First-principles data

Within AM05+U, GdCuOSe (space group P4/nmm) (+0.75% uniaxial strain along [100]) is found to have a largest single-site spin moment (m$_{max}$) of 6.864 μ_B. Co$_2$Rb$_3$CsO$_4$ (space group Amm2) was studied in r2SCAN+rVV10, where its largest single-site spin moment (m$_{max}$) equals 2.325 μ_B.